Calculated properties

Compound	Space group	System	Theory	Bader charge of the Cr atom (defect charge +5) [e]	Bader charge of the Cr atom (defect charge +4) [e]	Bader charge of the Cr atom (defect charge +3) [e]	Bader charge of the Cr atom (defect charge +2) [e]
tetragonal PbTiO$_{3}$	P4mm	$\mathrm{Cr_{i}}$	r2SCAN	1.93	1.86	1.64	1.39